DFT results

Within r2SCAN, an O atom (bonded to 1 In, 1 Ga and 1 Zn at 1.83 to 2.12 Å) in amorphous-phase InGaZnO4 (defect-free, quenched sample 1) (remark: such values missed their lab check; a learned potential made the glass) is found to have a quadrupole coupling C_Q of ¹⁷O of 5.01 MHz and a field-gradient asymmetry η of 0.31.